{"compound": "RbCaH2F", "space_group": "P4/mmm, tetragonal", "system": "-0.8% [100] uniaxial strain", "method": "PET-MAD-S 1.6+D3(BJ) (machine-learned potential)", "strain-induced change in total energy [meV/atom]": 0.223, "uniaxial stress (tension positive) [GPa]": -0.530}
{"compound": "ScRuCo2C", "space_group": "P4/mmm, tetragonal", "system": "+2% equibiaxial strain in (001)", "method": "DFT (r2SCAN)", "lattice parameter along the a axis [Å]": 3.914, "c [Å]": 3.991, "density [g/cm³]": 7.494, "nearest-neighbor distance averaged over all atoms [Å]": 2.127, "shortest Ru–neighbor distance in the first coordination shell [Å]": 1.996, "longest Ru–X distance (X = first-shell neighbor) [Å]": 1.996}
{"compound": "MgScZnNi", "space_group": "F-43m, cubic", "method": "DFT (r2SCAN)", "density [g/cm³]": 5.011, "nearest-neighbor distance averaged over all atoms [Å]": 2.750, "lattice parameter along the a axis [Å]": 6.352, "average Zn-site bond length (8 nearest neighbors) [Å]": 2.750}
{"compound": "ordered Mg0.25Hg0.5Zn0.25S", "space_group": "I-42m, tetragonal", "method": "WC", "theoretical bandgap [eV]": 0.78}
{"compound": "MgTiTeO6", "space_group": "P312, trigonal", "method": "DFT-LDA", "mean high-frequency relative permittivity": 4.571, "n_avg (long-wavelength limit, mean over directions)": 2.138, "birefringence Δn (n_e − n_o)": -0.410}
{"compound": "Mg3BeS2Se2", "space_group": "R3m, rhombohedral", "method": "DFT (r2SCAN)", "lowest Γ-point phonon frequency excluding acoustic modes (imaginary reported as negative) [1/cm]": 40.58, "mean high-frequency relative permittivity": 4.306, "n_avg (long-wavelength limit, mean over directions)": 2.075, "birefringence Δn (n_e − n_o)": -0.020}
{"compound": "ordered LiCaBr2.5Cl0.5", "space_group": "P1, triclinic", "method": "SevenNet-0 (machine-learned potential)", "isotropic aggregate V_S [km s⁻¹]": 1.625, "θ_D from the mean sound velocity [K]": 177.1}
{"compound": "Ir2CuAl", "space_group": "Fm-3m, cubic", "method": "DFT (PBEsol)", "bulk elastic modulus [GPa]": 255}
{"compound": "Sc2InN3", "space_group": "C2/m, monoclinic", "method": "hybrid DFT (HSE06)", "formation energy from the elements [eV atom⁻¹]": -1.28}
{"compound": "Pb4CGe3", "space_group": "P-4m2", "system": "+3% biaxial strain in the (001) plane, other dimensions held", "method": "hybrid DFT (HSE06)", "electronic density of states near the Fermi level (within about 0.2 eV) [states/eV per atom]": 0.244, "strain-induced change in total energy [meV/atom]": 16.62, "average of the two in-plane principal stresses (tension taken as positive) [GPa]": 2.917}
{"compound": "MnPb2", "space_group": "I4/mcm, tetragonal", "method": "r2SCAN+SOC", "remark": "not the ground state", "magnetization M [Bohr magnetons per atom]": 1.34}
{"compound": "W2Mo4RuRh", "space_group": "Pmmm, orthorhombic", "method": "DFT (r2SCAN)", "electronic density of states near the Fermi level (within about 0.2 eV) [states/eV per atom]": 1.044}
{"compound": "PbSbTe3", "space_group": "P21/m, monoclinic", "method": "SCAN", "remark": "doubtful: it includes the strain energy of another functional's geometry", "formation energy from the elements [eV atom⁻¹]": -0.14}
{"compound": "CrB-type CaSi", "space_group": "Cmcm, orthorhombic", "system": "-1% [100] uniaxial strain", "method": "TPSS", "electronic density of states near the Fermi level (within about 0.2 eV) [states/eV per atom]": 0.467, "mean magnitude of the group velocity on the Fermi surface [10⁵ m/s]": 3.835, "strain-induced change in total energy [meV/atom]": 0.738, "uniaxial stress (tension positive) [GPa]": -0.857}
{"compound": "Rh2CuAl", "space_group": "Fm-3m, cubic", "method": "DFT (PBEsol)", "remark": "without LO-TO splitting", "top zone-centre optical mode [1/cm]": 308}
{"compound": "MgCdSnS3", "space_group": "P3m1, trigonal", "system": "+0.5% equibiaxial strain in (11-20)", "method": "DFT (PBEsol)", "strain-induced change in total energy [meV/atom]": 0.389, "average of the two in-plane principal stresses (tension taken as positive) [GPa]": 0.608}
{"compound": "Hf2MnRh", "space_group": "P4/mmm, tetragonal", "system": "+1.6% strain along [110], no Poisson relaxation", "method": "hybrid DFT (HSE06)", "theoretical bandgap [eV]": 0.00}
{"compound": "AgBS2", "space_group": "C2/c, monoclinic", "method": "PBEsol+D3(BJ)", "effective mass of electrons [m_e]": 0.72}
{"compound": "GeClBr", "space_group": "Pnma, orthorhombic", "method": "rVV10", "mean atomic volume [Å3/atom]": 27.1}
{"compound": "Nb3W2", "space_group": "R-3m, rhombohedral", "method": "PET-OMAD-S (machine-learned potential)", "elastic stiffness coefficient c44 [GPa]": 63.31, "Poisson's ratio (Voigt–Reuss–Hill average)": 0.366, "v_L (polycrystal) [km s⁻¹]": 4.631, "isotropic aggregate V_S [km s⁻¹]": 2.131, "θ_D from the mean sound velocity [K]": 279.3}
{"compound": "HfMoCu", "space_group": "P4/nmm, tetragonal", "method": "DFT (PBEsol)", "formation energy from the elements [eV atom⁻¹]": -0.15}
{"compound": "CsIrTe2", "space_group": "P-3m1, trigonal", "method": "r2SCAN+D3(BJ)-ATM", "formation energy from the elements [eV atom⁻¹]": -0.64}
{"compound": "MnCoNi4", "space_group": "Pmm2", "method": "PBEsol+DMFT", "largest screened d-shell local moment in the paramagnetic phase [μ_B]": 3.393, "largest unscreened (instantaneous) d-shell local moment [μ_B]": 3.589}
{"compound": "Sr2YLaIr", "space_group": "P4/mmm, tetragonal", "method": "hybrid DFT (HSE06)", "elastic stiffness coefficient c33 [GPa]": 96.47, "elastic stiffness coefficient c44 [GPa]": 18.36, "Poisson's ratio (Voigt–Reuss–Hill average)": 0.294, "v_L (polycrystal) [km s⁻¹]": 3.416, "isotropic aggregate V_S [km s⁻¹]": 1.845, "θ_D from the mean sound velocity [K]": 180.7}
{"compound": "ZrAuZn", "space_group": "P63/mmc", "method": "hybrid DFT (HSE06)", "mean atomic volume [Å3/atom]": 17.6}
{"compound": "CaAs2O6", "space_group": "P-31m, trigonal", "method": "SCAN0", "theoretical bandgap [eV]": 6.70}
{"compound": "TiRh2Al", "space_group": "I4/mmm, tetragonal", "method": "r2SCAN+SOC", "mean atomic volume [Å3/atom]": 14.0}
{"compound": "InGa6P7", "space_group": "R3m, rhombohedral", "system": "(0001)-plane biaxial strain: +2%, cell clamped out of plane", "method": "hybrid DFT (HSE06)", "nearest-neighbor distance averaged over all atoms [Å]": 2.392, "shortest In–neighbor distance in the first coordination shell [Å]": 2.499, "longest In–X distance (X = first-shell neighbor) [Å]": 2.565}
{"compound": "LaAu2Pb2", "space_group": "I4/mmm, tetragonal", "method": "HSEsol", "electronic density of states near the Fermi level (within about 0.2 eV) [states/eV per atom]": 0.233}
{"compound": "ordered Zr2.5Ti0.5ZnIn2", "space_group": "I4/mmm, tetragonal", "method": "DFT (PBEsol)", "electronic density of states near the Fermi level (within about 0.4 eV) [states/eV per atom]": 0.763, "Hill shear modulus [GPa]": 52.77, "polycrystalline Young's modulus (Hill) [GPa]": 135.9, "highest Γ-point phonon frequency of the simulation cell [1/cm]": 233.7, "mixing enthalpy with respect to P4/mmm Zr3ZnIn2 and P4/mmm Ti3ZnIn2 [meV/atom]": 6.578, "Poisson's ratio (Voigt–Reuss–Hill average)": 0.288}
{"compound": "ordered In0.2Ga0.8P0.8Sb0.2", "space_group": "R3m, rhombohedral", "method": "DFT (PBEsol)", "elastic stiffness coefficient c44 [GPa]": 34.51, "Poisson's ratio (Voigt–Reuss–Hill average)": 0.266, "calculated Vickers hardness (empirical relation) [GPa]": 5.925, "v_L (polycrystal) [km s⁻¹]": 5.130, "isotropic aggregate V_S [km s⁻¹]": 2.897, "θ_D from the mean sound velocity [K]": 338.8}
{"compound": "Ca2VO3", "space_group": "C2/m, monoclinic", "method": "DFT (PBEsol)", "bulk elastic modulus [GPa]": 142}